Computed values

MnFeBr6 [R3, #146], +3.6% biaxial strain in the (0001) plane | rev-vdW-DF2 | net spin moment: 0.12 μB per atom
Mn2AsPSe6, sheet, on the lattice of Mn2AsPS6 | r2SCAN+rVV10 (remark: doubtful: a control may not isolate what it is meant to, or may not be quite as described) | net spin moment: 0.72 μB per atom
yttrium orthoferrite (YFeO3) [Pm-3m, #221], on the lattice of YAlO3 | PBE+U | net spin moment: 0.81 μB per atom
cubic LaCoO3 [Pm-3m] | r2SCAN | net spin moment: 0.27 μB per atom; vs measured: LaCoO3 (phase not stated): saturation moment per atom 0.12 μB (10 K, tensile-strained epitaxial film on LSAT(110), magnetization curve)
NaFeSn2O6 [C2/c, #15], -0.8% biaxial strain in the (001) plane | optB88-vdW (remark: not the ground state) | net spin moment: 0.50 μB per atom
Ni4MnAg3 [I4/mmm] | PBEsol | net spin moment: 0.66 μB per atom
K2Na6Mn5O10 [Cm, #8] | PBE+U | net spin moment: 0.74 μB per atom
V3Ni5C2 [P4/mbm, #127] | PBE | net spin moment: 0.25 μB per atom
CoAl2 [P-3m1, #164], spins alternating (0001) planes | LDA | net spin moment: 0.00 μB per atom
NaTi2Cr6O13 [R-3, #148] | PBE+U | net spin moment: 0.86 μB per atom
Fe7Co [Im-3m, #229], +2% biaxial strain in the (001) plane, other dimensions held | r2SCAN | net spin moment: 2.55 μB per atom
NaPdFeF6 [P42nm] | r2SCAN | net spin moment: 0.33 μB per atom
LaYCr2O6 [R3], +1% uniaxial strain along [0001] | PBE | net spin moment: 0.00 μB per atom
SrBaDySbO6 [F-43m, #216] | r2SCAN+D3(BJ) | net spin moment: 0.50 μB per atom
ZnCr2O2Se2 [Cm, #8], spins ferromagnetic | PBE0 | net spin moment: 0.86 μB per atom
CrBr3 [R-3], -0.5% biaxial strain in the (0001) plane | rev-vdW-DF2 | net spin moment: 0.75 μB per atom; vs measured: unstrained CrBr3 (R-3): saturation moment per atom 0.75 μB